PBE0-D3(BJ) on r2SCAN+rVV10 geometries run on amorphous Nb2O5, reaction Nb-O + NH3 → Nb-NH2 + H-O of one molecule with one Nb-O bond, mean over 3 typical bonds (remark: barely checked against measurements; a learned potential made the glass; probably about 0.2 eV too low, to judge by coupled cluster on molecules; the search is unsure in glasses with a metal; at some sites the attacked bond doesn't fully break) finished: energy of the activated complex relative to the free gas and the bare glass = 1.53 eV
PBE0-D3(BJ) on r2SCAN+rVV10 geometries run on vitreous Si2N2O, reaction Si-N + HCl → Si-Cl + H-N of one molecule with one Si-N bond, lowest found in a search over such bonds (remark: barely checked against measurements; a learned potential made the glass; probably about 0.2 eV too low, to judge by coupled cluster on molecules; the molecule may have easier ways to react; the attacked bond doesn't fully break) finished: energy of the activated complex relative to the free gas and the bare glass = 0.34 eV
r2SCAN on r2SCAN+rVV10 geometries run on amorphous Si44O66 cell representing SiOₓ at x = 1.5, reaction Si-O + HCl → Si-Cl + H-O of one molecule with one Si-O bond, mean over 2 typical bonds (remark: barely checked against measurements; the glass is a bond-switching model; probably about 0.2 eV too low, to judge by coupled cluster on molecules; at some sites the attacked bond doesn't fully break) finished: energy of the activated complex relative to the free gas and the bare glass = 1.68 eV, activation barrier ΔE‡ referenced to the molecule's most stable precursor state at the bond = 1.39 eV
r2SCAN+rVV10 run on amorphous hydrogenated silicon with 10 at.% hydrogen content (simulated as H12Si108), reaction Si-H + NH3 → Si-NH2 + H2 of one molecule with one Si-H bond, at one 1.5 Å bond picked as typical, with the attacked Si bonded to H at 1.50, Si at 2.30, Si at 2.32 and Si at 2.32 Å, and the leaving H to 1 Si (remark: barely checked against measurements; a learned potential made the glass; some cells of the glass have a lower form; probably about 0.2 eV too low, to judge by coupled cluster on molecules; the highest of 2 saddles) finished: energy of the activated complex relative to the free gas and the bare glass = 1.05 eV
r2SCAN+rVV10 run on vitreous GeSe, reaction Ge-Ge + HF → Ge-F + H-Ge of one molecule with one Ge-Ge bond, at one 2.59 Å bond picked for a low transition state, with the attacked Ge bonded to 2 Se and 1 Ge, and the leaving Ge to 3 Se and 1 Ge at angles of 107°, 116° and 122° to the bond (remark: barely checked against measurements; a learned potential made the glass; probably about 0.2 eV too low, to judge by coupled cluster on molecules) finished: energy of the activated complex relative to the free gas and the bare glass = 0.55 eV, activation barrier ΔE‡ referenced to the molecule's most stable precursor state at the bond = 0.69 eV
r2SCAN on r2SCAN+rVV10 geometries run on amorphous As2Se3, reaction As-Se + H2 → As-H + H-Se of one molecule with one As-Se bond, at one 2.45 Å bond picked as typical, with the attacked As bonded to 3 Se, and the leaving Se to 2 As at an angle of 85° to the bond (remark: barely checked against measurements; a learned potential made the glass; probably about 0.2 eV too low, to judge by coupled cluster on molecules) finished: energy of the activated complex relative to the free gas and the bare glass = 1.62 eV, activation barrier ΔE‡ referenced to the molecule's most stable precursor state at the bond = 1.02 eV
r2SCAN on r2SCAN+rVV10 geometries run on vitreous La2Si2O7, reaction Si-O + NH3 → Si-NH2 + H-O of one molecule with one Si-O bond, at one 1.62 Å bond picked for a low transition state, with the attacked Si bonded to 4 O, and the leaving O to 1 Si and 2 La at angles of 85° and 125° to the bond (remark: barely checked against measurements; a learned potential made the glass; other bonds change too; probably about 0.2 eV too low, to judge by coupled cluster on molecules; the search is unsure in glasses with a metal; the highest of 3 saddles; a higher saddle may lie on the way) finished: energy of the activated complex relative to the free gas and the bare glass = 0.72 eV
RPBE//r2SCAN+rVV10 run on OH-terminated α-cristobalite SiO2(101), 4.9 single SiOH/nm², reaction O-H* + Co(acac)2 → O-Co(acac)* + Hacac (first ligand exchange), 1.63 nm² cell (remark: r2SCAN+rVV10 missed its lab check on barriers; a structure isn't fully relaxed) finished: ETS − E(separated reactants) = 1.01 eV
r2SCAN on r2SCAN+rVV10 geometries run on amorphous SiC:H with a hydrogen content of 42 at.% (simulation cell Si40C44H60), reaction Si-Si + HBr → Si-Br + H-Si of one molecule with one Si-Si bond, at one 2.39 Å bond picked for a low transition state, for a low product and as typical, with the attacked Si bonded to 2 C and 2 Si, and the leaving Si to 1 H, 2 C and 1 Si at angles of 98°, 116° and 116° to the bond (remark: barely checked against measurements; the glass is a bond-switching model; probably about 0.2 eV too low, to judge by coupled cluster on molecules) finished: energy of the activated complex relative to the free gas and the bare glass = 1.61 eV, activation barrier ΔE‡ referenced to the molecule's most stable precursor state at the bond = 0.87 eV
rev-vdW-DF2 on r2SCAN+rVV10 geometries run on amorphous InGaZnO4, reaction In-O + NH3 → In-NH2 + H-O of one molecule with one In-O bond, at one 2.13 Å bond picked as typical, with the attacked In bonded to 5 O, and the leaving O to 1 Ga, 2 Zn and 1 In at angles of 110°, 114° and 116° to the bond (remark: barely checked against measurements; a learned potential made the glass; other bonds change too; probably about 0.2 eV too low, to judge by coupled cluster on molecules; the search is unsure in glasses with a metal) finished: energy of the activated complex relative to the free gas and the bare glass = 2.10 eV
r2SCAN on r2SCAN+rVV10 geometries run on vitreous Na2Si2O5, reaction Na-O + H2 → Na-H + H-O of one molecule with one Na-O bond, mean over 2 typical bonds (remark: barely checked against measurements; a learned potential made the glass; probably about 0.2 eV too low, to judge by coupled cluster on molecules; the search is unsure in glasses with a metal; many such bonds gave no path; at some sites the attacked bond doesn't fully break; at some sites it includes a lasting rearrangement of the glass) finished: energy of the activated complex relative to the free gas and the bare glass = 1.80 eV
r2SCAN+rVV10 run on borophosphosilicate glass (Si28B6P4O75, B:P:Si = 3:2:14), reaction Si-O + CH3OH → Si-OCH3 + H-O of one molecule with one Si-O bond, lowest found in a search over such bonds (remark: barely checked against measurements; the glass is a bond-switching model; probably about 0.2 eV too low, to judge by coupled cluster on molecules; includes a lasting rearrangement of the glass; a higher saddle may lie on the way) finished: energy of the activated complex relative to the free gas and the bare glass = 0.02 eV
r2SCAN on r2SCAN+rVV10 geometries run on SiOCN glass (H atomic fraction 11%, model stoichiometry Si40O40N18C10H14), reaction Si-N + HBr → Si-Br + H-N of one molecule with one Si-N bond, at one 1.69 Å bond picked for a low transition state, with the attacked Si bonded to 2 O and 2 N, and the leaving N to 1 H and 2 Si at angles of 117° and 135° to the bond (remark: barely checked against measurements; the glass is a bond-switching model; probably about 0.2 eV too low, to judge by coupled cluster on molecules; the highest of 2 saddles; the attacked bond doesn't fully break) finished: energy of the activated complex relative to the free gas and the bare glass = 0.38 eV, activation barrier ΔE‡ referenced to the molecule's most stable precursor state at the bond = 0.54 eV
RPBE//r2SCAN+rVV10 run on GaF3(01-12) slab at its fivefold-coordinated site, ligand transfer F* + BCl3 → Cl* + BFCl2, which hands Cl to a top Ga atom (originally bonded to 5 F; already with 2 Cl in place of as many F), 2.01 nm² cell (remark: r2SCAN+rVV10 missed its lab check on barriers; a higher saddle may lie on the way; other bonds change too; the saddle covers only a later part of the step) finished: ETS − E_separated reactants = 1.34 eV
r2SCAN on r2SCAN+rVV10 geometries run on amorphous Si40O70 cell representing SiOₓ at x = 1.75, reaction Si-O + HBr → Si-Br + H-O of one molecule with one Si-O bond, at one 1.63 Å bond picked for a low transition state, with the attacked Si bonded to 3 O and 1 Si, and the leaving O to 2 Si at an angle of 129° to the bond (remark: barely checked against measurements; the glass is a bond-switching model; probably about 0.2 eV too low, to judge by coupled cluster on molecules; the highest of 2 saddles) finished: energy of the activated complex relative to the free gas and the bare glass = 0.89 eV, activation barrier ΔE‡ referenced to the molecule's most stable precursor state at the bond = 1.00 eV
rev-vdW-DF2 on r2SCAN+rVV10 geometries run on vitreous ZnSnO3, reaction Sn-O + H2 → Sn-H + H-O of one molecule with one Sn-O bond, lowest found in a search over such bonds (remark: barely checked against measurements; a learned potential made the glass; probably about 0.2 eV too low, to judge by coupled cluster on molecules; the search is unsure in glasses with a metal; reducing the cations instead may be far more favourable; the molecule may have easier ways to react; the attacked bond doesn't fully break; the energy may include a settling of the glass; a higher saddle may lie on the way) finished: energy of the activated complex relative to the free gas and the bare glass = 1.04 eV